Simulation summary

| compound | case | method | remark | decadic logarithm of the rate coefficient in s⁻¹ for reaction out of the adsorbed state at 400 °C |
|---|---|---|---|---|
| amorphous SiO2 with 4.1 OH per 100 Å² of surface | reaction [C2H2N3]* + MoO2Cl2 → Cl* + [C2H2N3]MoO2Cl at a full inhibitor layer of 1,2,4-triazole (bound by triazole + OH* → C2H2N3* + H2O; 3.4 per nm²), less one molecule per cell,, lateral cell area 1.45 nm², under 10 Pa of gas | transition-state theory on HSE06-D3(BJ)//r²SCAN+rVV10 | not checked against measurements; one patch of a glass that a learned potential made; the slab has a lower form; with estimated vibrations | 4.7 |